Calculated properties

Crystal, Symmetry, Theory, Result
Sr4Ca4Co7FeO24, Cm, DFT-HSE06, calculated band gap 0.00 eV
SrLa₅, #123, DFT-r2SCAN, lightness (L*) 84; a* value 1; CIELAB yellow-blue coordinate b* -2; C* value in CIELAB color space 2